First-principles data

| Compound | Symmetry | Case | Theory | Remark | Result |
|---|---|---|---|---|---|
| monoclinic Ta₂Nb₂CN₃ | Cm | under uniaxial strain of -3% in the [100] direction, other dimensions fixed | PBEsol | - | density of states within about 0.2 eV of the Fermi level 0.300 states/eV per atom; energy relative to the unstrained cell 20.64 meV/atom; uniaxial stress, positive in tension -21.26 GPa |
| tetragonal Hf₅Os₄Co | P4/mmm | biaxially strained by +1.5% in the (001) plane | PBEsol | - | density of states within about 0.2 eV of the Fermi level 0.352 states/eV per atom; mean in-plane stress, positive in tension 6.591 GPa |
| hexagonal TiWIr₆ | P-6m2 | - | r2SCAN | - | density of states within about 0.2 eV of the Fermi level 0.367 states/eV per atom; shear modulus (Hill average) 207.6 GPa; Young's modulus (Hill average) 520.0 GPa; elastic constant C11 649.9 GPa; elastic constant C12 205.2 GPa; elastic constant C13 184.9 GPa |
| cubic MoMnFeAl | F-43m | - | PBEsol | - | density of states within about 0.2 eV of the Fermi level 0.411 states/eV per atom; mean Fermi velocity 2.054 10⁵ m/s; shear modulus (Hill average) 127.1 GPa; Young's modulus (Hill average) 326.1 GPa; elastic constant C11 422.2 GPa; elastic constant C12 164.3 GPa |
| tetragonal SrCuSb | P4/nmm | - | r2SCAN | - | density of states within about 0.2 eV of the Fermi level 0.101 states/eV per atom |
| tetragonal Hf₇Mo | P4/mmm | - | mBEEF | - | density of states within about 0.2 eV of the Fermi level 1.539 states/eV per atom |
| RuIrCo4 | C2/m | - | HSE06 | doubtful: the cells may be in different spin or electronic states, so their differences needn't come from the stated change | density of states within about 0.2 eV of the Fermi level 0.471 states/eV per atom; spin polarisation near the Fermi level -42.96 %; largest spin moment on one atom 2.233 μB |
| tetragonal Ta₃Cu₂ | I4/mmm | - | PBEsol | - | density of states within about 0.2 eV of the Fermi level 0.568 states/eV per atom; shear modulus (Hill average) 72.26 GPa; Young's modulus (Hill average) 193.2 GPa; elastic constant C11 256.8 GPa; elastic constant C12 183.1 GPa; elastic constant C13 149.2 GPa |
| hexagonal CaIrO₃ | P6₃22 | at 6 GPa | r²SCAN+SOC | - | density of states within about 0.2 eV of the Fermi level 0.339 states/eV per atom |
| Sr2ZnGeN | P21/m | - | HSE12s | - | density of states within about 0.2 eV of the Fermi level 0.405 states/eV per atom |
| monoclinic RbRuS₂ | C2/c | - | TM | doubtful: the average over energy may be far from the value at the Fermi level itself, and can even change the other way | density of states within about 0.2 eV of the Fermi level 0.836 states/eV per atom |
| orthorhombic Zr₃Ir₂Cu | Cmmm | - | PBEsol | - | density of states within about 0.2 eV of the Fermi level 0.644 states/eV per atom |